Simulation summary

- InAu3Y3Mg2 in Amm2, #38: r2SCAN lattice constant a 3.979 Å, lattice constant b 13.24 Å, lattice constant c 7.736 Å, density 8.322 g/cm³, mean distance to the nearest neighbour 2.884 Å, shortest distance between two atoms 2.720 Å
- SnHgCu2S2Se2 in Fmm2, #42, Cl incorporated on the Se sublattice, 25% Cl-doped: r2SCAN lattice constant a 8.011 Å, lattice constant b 8.009 Å, lattice constant c 11.56 Å, mean distance from the doped site to its 4 nearest neighbours 2.693 Å, change in volume per atom 0.784 %
- ordered Sc0.625Al0.375N in P-4, #81, P incorporated on the N sublattice (next to 2 Al and 2 Sc), 1-in-16 replacement: HSE06 lattice constant a 4.810 Å, lattice constant c 9.180 Å, mean distance from the doped site to its 4 nearest neighbours 2.338 Å, change in volume per atom 3.749 %
- Al4N3P in Pm, O substituting for N (site 2 of 3), 1 in 12: r2SCAN lattice constant a 5.329 Å, lattice constant b 3.291 Å, lattice constant c 5.706 Å, mean distance from the doped site to its 4 nearest neighbours 1.979 Å, change in volume per atom 0.507 %
- Fr2LiYAt6 in Fm-3m, S substituting for At, 1 in 24: r2SCAN lattice constant a 12.33 Å, mean distance from the doped site to its 2 nearest neighbours 2.411 Å, change in volume per atom -1.499 %
- neptunium trihydride (NpH3) in P-3m1, #164, La incorporated on the Np sublattice, 1-in-12 replacement: PBEsol lattice constant a 3.650 Å, lattice constant c 6.521 Å, mean distance from the doped site to its 11 nearest neighbours 2.373 Å, change in volume per atom 2.473 %
- tetragonal strontium titanium oxide, Pd incorporated on the Ti sublattice, 1-in-8 replacement: r2SCAN lattice constant a 5.516 Å, lattice constant c 7.840 Å, mean distance from the doped site to its 6 nearest neighbours 1.983 Å, change in volume per atom 0.072 %
- Al2Cu3CoTi2 in Pm, #6: r2SCAN lattice constant a 5.663 Å, lattice constant b 3.233 Å, lattice constant c 5.844 Å
- TaLaCa2O6 in R-3, #148: r2SCAN lattice constant a 5.926 Å, lattice constant c 14.26 Å
- FeGa4Al in I4/mcm: r2SCAN lattice constant a 6.285 Å, lattice constant c 9.555 Å, density 6.365 g/cm³, mean distance to the nearest neighbour 2.519 Å, mean distance from Al to its 2 nearest neighbours 2.389 Å
- lithium triniobate (LiNb3O8) in Cm, #8: r2SCAN lattice constant a 12.98 Å, lattice constant b 3.834 Å, lattice constant c 6.750 Å
- Sn3Ge2Si in Pmm2, #25, P incorporated on the Si sublattice (site 1 of 2), 1-in-4 replacement: r2SCAN lattice constant a 4.359 Å, lattice constant b 4.277 Å, lattice constant c 18.21 Å, mean distance from the doped site to its 4 nearest neighbours 2.560 Å, change in volume per atom 0.269 %
- rutile-type ruthenium oxide, Ag incorporated on the Ru sublattice, 1-in-8 replacement: r2SCAN lattice constant a 4.525 Å, lattice constant c 3.119 Å, mean distance from the doped site to its 6 nearest neighbours 2.166 Å, change in volume per atom 2.427 %
- Cd4HgS4Se in Cm: HSE06 lattice constant a 21.84 Å, lattice constant b 4.204 Å, lattice constant c 5.938 Å, density 5.426 g/cm³, mean distance to the nearest neighbour 2.559 Å, β of the conventional cell 105.8 °
- α-B in R-3m, Se substituting for B (7-fold site), 1 in 48: r2SCAN lattice constant a 4.972 Å, lattice constant c 12.53 Å, mean distance from the doped site to its 7 nearest neighbours 2.157 Å, change in volume per atom 4.545 %
- calcium nitride bromide (Ca2NBr) in R-3m, #166: r2SCAN lattice constant a 3.710 Å, lattice constant c 20.60 Å, density 3.532 g/cm³, mean distance to the nearest neighbour 2.618 Å, shortest distance between two atoms 2.463 Å [measured: a = 3.717, c = 21.558 Å]